harmonic transition-state theory on optB88-vdW//rev-vdW-DF2 gives the reaction Ru(cymene)(chd)* → Ru(cyclo[CH2CHCHCHCHCH])(cymene)* + H* on Ru(0001) precovered with 5.7 NH per nm² (1.59 nm² cell, chd: 1,3-cyclohexadiene, cymene: p-cymene) (remark: the same calculation in rev-vdW-DF2 missed its lab check on clean surfaces' barriers; may be too fast, as any rise to the separated fragments isn't counted) a log₁₀ of the forward rate constant kf (s⁻¹) at 200 °C of 2.9, a log₁₀ of the forward rate constant kf (s⁻¹) at 300 °C of 4.5 and a log₁₀ of the forward rate constant kf (s⁻¹) at 400 °C of 5.7.